compound	case	theory	remark	core-level Mo 3d5/2 binding energy (from the Fermi level, calibrated to one measured line) [eV]	core-level Mo 3d5/2 binding-energy shift (relative to the substrate's own line) [eV]
bare Mo(110) surface	surface Mo atom (bonded to 10 Mo, and to O and C of the adsorbate; 0.1 Å above the adsorbate-free surface's top heavy atom; one of 3 alike) beside reacted tricarbonyl(2,3-dimethylbutadiene)ruthenium (split into C8H10O2Ru (on Mo) and CO (on Mo)), adsorbed at a surface density of 0.89 × 10¹⁴ per cm²	PBEsol ΔSCF on r2SCAN+rVV10 geometries	its lab check passed, but had no case like this; other products may be lower	227.99	0.09